DFT results

| crystal | symmetry | case | functional | result |
|---|---|---|---|---|
| PtPdGe | P4/nmm, no. 129 | neutral interstitial He atom (He(i)), 24-atom cell, from the pure elements | DFT (PBEsol) | formation energy 2.0 eV |
| half-Heusler NiTiSb | - | Cu replacing Ni (Cu(Ni)), 1 in 8 | PET-OMat-S (machine-learned potential) | substitution energy 1.5 eV |
| Ca6InO8 | Fm-3m | neutral Ca vacancy, 30-atom cell | hybrid DFT (HSE06) | density of states within about 0.4 eV of the Fermi level 0.495 states/eV per atom |
| Al7N4P3 | Cm, no. 8 | - | DFT (r2SCAN) | lattice constant a 14.49 Å; lattice constant b 3.404 Å; lattice constant c 8.407 Å |